Computed values

Q: What does r²SCAN+rVV10 give for Hf2Ta6SiGe3 (C2) (remark: doubtful: it includes the strain energy of another functional's geometry)?
A: The ΔHf is -0.48 eV per atom.